DFT-r2SCAN predicts that the Σ41 (540)[001] symmetric tilt grain boundary in fcc Au (remark: this method missed its lab check; may depend on the cell's size; sensitive to the k-points) has a grain boundary formation energy of 0.249 J m-2 and a BFV (boundary free volume per unit area) of 0.18 angstrom.